Q: What does MACE-MPA-0+D3(BJ) (machine-learned potential) give for a neutral vacant O site (Va_O) (site 4 of 6) in MgCdZn4O6 in Pm (24-atom supercell, elemental reference states)?
A: The defect formation energy is 3.14 eV.

Q: What does r2SCAN+rVV10 give for a neutral Zn-on-Cd antisite defect (Zn_Cd) (site 1 of 3) in Cd3Zn4O7 in R3m (42-atom supercell, elemental reference states) (remark: doubtful: it includes the strain energy of another functional's geometry)?
A: The defect formation energy is -1.03 eV.

Q: What does SOGGA give for neutral O at an interstitial site (O_i) in Co5Ge in Cmmm (cobalt-rich, 36 atoms/cell) (remark: doubtful: it includes the strain energy of another functional's geometry)?
A: The defect formation energy is 0.20 eV.

Q: What does r2SCAN+SOC give for a neutral In vacancy in PdCu2In in P4/mmm (32-atom cell, from the pure elements)?
A: The defect formation energy is 1.60 eV.

Q: What does r2SCAN-L give for a neutral vacant Nb site (Va_Nb) (3-fold site) in Nb6CP2 in C2/m (27-atom supercell, elemental reference states) (remark: doubtful: it includes the strain energy of another functional's geometry)?
A: The defect formation energy is 2.88 eV.

Task: estimate the PBEsol result for a neutral Sc-on-Pt antisite defect (Sc_Pt) (site 2 of 3) in La2ScPt4Ga3 in P-4m2 (30-atom supercell, elemental reference states).
Answer: defect formation energy 0.74 eV

Task: estimate the PET-OMat-S (machine-learned potential) result for a neutral vacant N site (Va_N) (next to 6 Nb) in Nb3MoN4 in P-6m2 (32-atom supercell, elemental reference states).
Answer: defect formation energy 1.90 eV

Q: What does r2SCAN give for a neutral S-on-As antisite defect (S_As) in Mo2AsS2 in P-1 (30-atom supercell, elemental reference states)?
A: The defect formation energy is -0.75 eV.

Q: What does HSE06 give for a neutral vanadium-on-W antisite defect (8-fold site) in V4W3 in I4/mmm (vanadium-rich, 35 atoms/cell) (remark: doubtful: it includes the strain energy of another functional's geometry)?
A: The defect formation energy is 0.05 eV.

Task: estimate the SevenNet-0 (machine-learned potential) result for a neutral Y interstitial (Y_i) in YLuF6 in Fm-3m (32-atom supercell, elemental reference states).
Answer: defect formation energy 3.33 eV

Task: estimate the MACE-MPA-0 (machine-learned potential) result for a neutral vacant N site (Va_N) (next to 5 Ti) in TiNbCN in P-6m2 (36-atom supercell, elemental reference states).
Answer: defect formation energy 3.46 eV

Task: estimate the PET-OMAD-S (machine-learned potential) result for a neutral vacant Ti site (Va_Ti) (next to 3 C and 2 N) in Ti8C3N4 in C2/m (30-atom supercell, elemental reference states).
Answer: defect formation energy 5.71 eV

Q: What does HSE06 give for a neutral vacant B site (Va_B) (site 1 of 4) in InB4N4P in R3m (40-atom supercell, elemental reference states) (remark: doubtful: it includes the strain energy of another functional's geometry)?
A: The defect formation energy is 1.77 eV.

Task: estimate the rMS-RPBEl result for a neutral B-on-Ru antisite defect (B_Ru) in Mg3Ru3Ga2B in P-62m (27-atom supercell, elemental reference states) (remark: doubtful: it includes the strain energy of another functional's geometry).
Answer: defect formation energy 1.41 eV

Q: What does SevenNet-0 (machine-learned potential) give for a neutral vacant O site (Va_O) in infinite-layer BaCuO2 (32-atom supercell, elemental reference states)?
A: The defect formation energy is 1.52 eV.

Q: What does LDA give for a neutral vacant Al site (Va_Al) (site 2 of 2) in Ga4Al2PAs5 in R3 (48-atom supercell, elemental reference states) (remark: doubtful: it includes the strain energy of another functional's geometry)?
A: The defect formation energy is 3.95 eV.